Computed values

compound; symmetry; system; theory; average DOS within approximately ±0.2 eV of the Fermi level [states/eV per atom]
Y₄Al₂O (100) surface; No. 139; 4.5 Å thick layer; SOGGA; 0.904
LaSnO; P4/nmm; (100) surface, 6.1 Å film; r2SCAN; 0.173